Calculated properties

[r2SCAN+rVV10] La2OSb (#129): bulk modulus = 78 GPa